First-principles data

Crystal  Space group  Case  Theory  Remark  Result
the aqueous cleavage of the Si-Ge bond of SiH2-Ge on an edge of a ten-atom cage cut from silicon and capped with H, as on a (100) face, with Si elsewhere (a cluster model of SiGe) by HF  -  3 further explicit waters, etchant at 1 mol/L, associative path  ωB97M-V/C-PCM//B3LYP-D4  this method missed its lab check; the change with temperature is unreliable; rough, as its top isn't a saddle; ωB97M-V's barriers for Ge and SiGe are far above those from measured etch rates  base-10 logarithm of the per-bond Eyring rate in s⁻¹ at 80 °C and an etchant concentration of 1 mol L⁻¹ -5.2
bare Mo(110)  -  band of the in-plane vibration of H bonded to three Mo (the lower in wavenumber of 2 such; one mode per cell) at the reacting site after the step C5H5* → C5H4* + H* (earlier: Cp is adsorbed alone), 1.1 nm² cell  PBEsol  not checked against measurements; the product may have lower forms  out-of-plane IR intensity per cell 0.1 km/mol
alpha-Al2O3  R-3c  Ca on Al's site next to La on Al's site, charge 0, spin 1/2, about C1 symmetry, nucleus: La with 10 O at 2.14 to 2.99 Å, part of the defect, 4.09 Å from the atom with the most spin  HSE06  the isotropic part lacks core polarization  ¹³⁹La A-tensor principal component (smallest in magnitude) 3.36 MHz; lanthanum-139 principal hyperfine constant A2 (second largest in magnitude) 3.99 MHz; principal ¹³⁹La hyperfine coupling of largest magnitude 170 MHz
surface-hydroxylated m-HfO2(001) (7.6 OH_br/nm²)  -  O atom (in C7H12HfNO; bonded to H and Hf, and to Hf of the surface) of the adsorbed product of the step O-Hf(C5H5)(NMe2)2* + H2O → O-Hf(C5H5)(NMe2)(OH)* + HNMe2 (earlier: HfCp(NMe2)3 binds at O-H and loses NMe2 as HNMe2), adsorbed at an areal density of 0.95/nm²  r2SCAN+rVV10  the product may have lower forms  oxygen–hydrogen bond length 0.96 Å; oxygen–hafnium bond length 2.15 Å; O(adsorbate)-Hf(surface) bond distance 2.25 Å; z − z(top heavy atom of the adsorbate-free surface) 0.8 Å
β-MoSi2  P6222  interstitial Ar, in the growth that favours it most, with chemical potentials relative to the elements of 0 eV for Ar  r2SCAN with HSE06 band edges  an unsure finite-size correction; a lower state may be missing; not checked against measurements  formation energy at the VBM for charge state -2 15.45 eV
β-SiC  -  aluminum–carbon defect pair (Al_Si–C_Si), energetically preferred configuration in each charge state  r2SCAN  not checked against measurements  min eig(Pij), elastic dipole tensor, q = -1, EF − E_VBM = 0 (positive for expansion) -9.4 eV; median eigenvalue of Pij for q = -1 and EF = Ev (positive = lattice expansion) -8.6 eV; elastic dipole tensor, max. principal value (q = -1, EF at VBM, > 0 for expansion) -7.4 eV
AlN  -  selenium replacing nitrogen (Se_N), charge 0, spin 1/2, about Cs symmetry, nucleus: Al with 4 N at 1.86 to 1.90 Å, 4.96 Å from the atom with the most spin, mean of 2 alike  PBEsol on HSE06 geometries  the sign means little, as η is near 1  ²⁷Al CQ 2.08 MHz
ZrN  Fm-3m, no. 225  iridium diffusion via vacancies, on the N sublattice, in a pair with one N vacancy  PBEsol on r2SCAN geometries  not checked against measurements; activation energies built on it missed their lab check  migration barrier in all three dimensions 3.49 eV; highest transition-state energy among the impurity hops, referenced to the ground-state impurity–vacancy complex 2.57 eV
amorphous Al2O3 on amorphous In3GaZn2O8  -  added F atom (bonded to 1 Ga at 1.90 Å and 1 In at 2.24 Å with an angle of 111°; 1.2 Å into the amorphous In3GaZn2O8 from the interface) at an O vacancy with added F (charge +1; 1.2 Å into the amorphous In3GaZn2O8 from the interface) in a stack  r2SCAN ΔSCF on HSE06 geometries  atoms' shifts narrowly missed their lab check; one small model of the interface  F 1s core-level binding energy referenced to the a-In3GaZn2O8 VBM (calibrated against one experimental line) 683.92 eV
In-Ga-O in the amorphous phase (In:Ga at. ratio 1:1)  -  O atom (bonded to 2 In and 1 Ga; 3.73 Å from the defect) at an O vacancy holding two H (charge +2; as one H on metal and a hydroxyl; the missing O was bonded to 2 In and 1 Ga; nearest metals Ga at 1.8 Å, In at 2.3 Å, In at 2.9 Å, In at 3.7 Å and Ga at 3.7 Å)  HSE06 on r2SCAN geometries  such values missed their lab check; a learned potential made the glass  ¹⁷O quadrupole coupling C_Q (eQV_zz/h) 5.03 MHz
near-interface N vacancy in Si3N4/Si(001)  -  0.5 Å into the Si from interface 2, total charge +1, reaction: among the atoms of the N vacancy + H2, a step that breaks Si-Si and H-H and forms Si-H, Si-H and Si-H  HSE06  one path at one site in one model; not checked against measurements  ΔE_rxn -1.07 eV
Al-site Mo at the coincidence interface of RuAl(110) on O-terminated α-quartz SiO2(0001)  -  most stable solute position, Γ = 1/1.26 atoms/nm², 10:6 interface supercell, twisted by 0°, SiO2 lattice strained 1.1% and -1%  r2SCAN  an idealized interface, with no sites tried inside the SiO2; the partner has distorted; may not be fully relaxed; the host has moments that may be an artifact; the interface was relaxed in a higher electronic state  smallest Mo-Ru spacing around the Mo solute 2.43 Å; smallest Mo-Al spacing around the Mo solute 2.90 Å; Bader charge on the Mo solute atom 0.80 e; site volume of the Mo solute from Voronoi tessellation 14.7 Å³
tetragonal SrTiO3  I4/mcm  Au on Ti's site, charge 0, spin 1/2, about C1 symmetry, nucleus: O with 1 Ti at 1.83 Å, 1 Au at 2.15 Å and 3 Sr at 2.56 to 2.80 Å, 2.15 Å from the atom with the most spin  HSE06  this charge is never the stable one; some of the distortion may be the host's own  p-projected spin magnetization within the atom's PAW sphere 0.148 electrons
gaseous Mo(MeCp)  -  name: (methylcyclopentadienyl)molybdenum  G0W0@ωB97X-D3(BJ)//ωB97X-D3(BJ)  not checked against measurements  ionisation energy of occupied level 7, counted from the highest, degenerate levels grouped 9.2 eV; ionisation energy of occupied level 8, counted from the highest, degenerate levels grouped 9.6 eV; ionisation energy of occupied level 9, counted from the highest, degenerate levels grouped 12.3 eV; ionisation energy of occupied level 10, counted from the highest, degenerate levels grouped 12.6 eV; ionisation energy of occupied level 11, counted from the highest, degenerate levels grouped 12.7 eV; ionisation energy of occupied level 12, counted from the highest, degenerate levels grouped 13.2 eV
single niobium atom on the (110) face of tungsten  -  -  r2SCAN+rVV10  this method missed its lab check on metal adatoms  adatom adsorption energy E_ads (gas-phase atom as zero, negative if bound) -6.407 eV
GaAs  -  beryllium–lithium defect pair (Be_Ga–Li_i), charge 0, atom: As with 1 Be at 2.35 Å, 3 Ga at 2.46 to 2.49 Å and 1 Li at 2.68 Å, 2.3 Å from the defect  r2SCAN  -  ground-state q_Bader(As) -0.99 e; shift in the QTAIM atomic charge of As from its value in the defect-free crystal -0.32 e
BAs (F-43m) with 6.25% of the B atoms replaced by Si (2.3×10²¹ cm⁻³)  -  periodic dopants in the neutral charge state, lattice vectors of the r2SCAN-relaxed undoped host, spin-orbit effects omitted  HSE06 on r2SCAN geometries  not checked against measurements  ΔEV on doping (host-core aligned) -0.085 eV; valence-band-edge spectral weight after doping 99 %; Si contribution to the valence band maximum 2.5 %; CBM shift upon doping, with host-core alignment -0.252 eV; unfolded weight at the conduction band edge Ec 98 %; silicon character of the conduction band edge 6.6 %
hydroxylated rutile SnO2(110), with 4.7 terminal OH and 4.7 bridging OH per nm²  -  reaction O-H* + SnMe(NMe2)3 → O-Sn(NMe2)3* + CH4 (first ligand exchange), 1.29 nm² cell  rev-vdW-DF2//r2SCAN+rVV10  not checked against measurements; charge probably enters the slab's conduction band, so it's sensitive to the k-mesh and method; sensitive to the slab's thickness  adsorption energy before reaction (negative if bound) -0.92 eV; E(separated products, best site found) − E(separated reactants) -1.21 eV
diamond(111), with one H on each top C atom, after adsorbing 13.7 H per nm²  -  lateral cell area of 0.88 nm²  HSE06//r2SCAN+rVV10  a rebuilt layer, which a real surface needn't reach; r2SCAN+rVV10 missed its lab check on level shifts  HOMO level of the slab's upper half relative to vacuum -4.22 eV; lowest unoccupied eigenvalue of the upper half of the slab, aligned to the vacuum level -2.29 eV
In-Zn-O in the amorphous phase (In:Zn at. ratio 2:1)  -  O atom (bonded to 3 In and 1 Zn; 3.47 Å from the defect) at interstitial H (charge -1; as a hydroxyl; nearest metals In at 2.4 Å, In at 2.5 Å, Zn at 2.6 Å, In at 2.7 Å and In at 2.8 Å)  HSE06 on r2SCAN geometries  such values missed their lab check; a learned potential made the glass; it may ionize in a larger cell; metals trap two of the electrons, and in HSE06 such forms are almost never as stable as charge +1; includes a lasting rearrangement of the glass  ¹⁷O quadrupole coupling C_Q (eQV_zz/h) 2.88 MHz
monoclinic Ga2O3  -  sulfur–vacancy defect pair (S_O–V_O), at O sites with 3 Ga neighbors (average 1.91 Å) and 4 Ga neighbors (average 2.01 Å), spin moment 0 μB in the +2 charge state and 1 μB in the +1 charge state, with the +1 charge state in a metastable structure  DD-r2SCAN  one charge is never the lowest (negative U); from an extrapolated curve; such barriers missed their lab check, and real ones can be far lower  Eb,n (classical, CC diagram, q = +2 before capture) 0.01 eV; activation barrier for capture of an electron at charge +2, Marcus model 0.03 eV
cubic SrTiO3 (Pm-3m) with Nb on 3.7% of the Ti sites (6.2×10²⁰ cm⁻³)  -  periodic array of neutral dopants, at the undoped r2SCAN lattice, no spin-orbit coupling  TASK on r2SCAN geometries  not checked against measurements; forms that distort the whole host were lower  ΔE on doping of the lowest split VBM level -0.144 eV; spectral weight in the lowest-energy level arising from valence band edge splitting 11 %; dopant-induced energy shift of the second-lowest-lying state split from the valence-band edge -0.035 eV; spectral weight carried by the second-lowest component of the split valence band maximum 89 %
O_i near the a-HfO2/a-Al2O3 interface  -  depth 0.1 Å in a-Al2O3 from interface 2, q = 0: 1 Al, 2 Hf and 1 O neighbours, q = -2: 1 Al and 2 Hf neighbours  TASK  one site in one model; shallow levels aren't counted  most stable defect charge state with the Fermi energy at the amorphous HfO2 valence-band edge 0.00 e; thermodynamically stable charge state for EF at the a-HfO2 CBM -2 e
ZrSi2  Cmcm, no. 63  titanium diffusion via vacancies, substitutional on the Zr site, bound to V_Zr, lattice parameters c < a < b  RPBE on r2SCAN geometries  not checked against measurements; activation energies built on it missed their lab check  in-plane migration barrier, (010) plane 4.71 eV; upper bound on the migration barrier for three-dimensional diffusion 5.51 eV; highest transition-state energy among the impurity hops, referenced to the ground-state impurity–vacancy complex 4.71 eV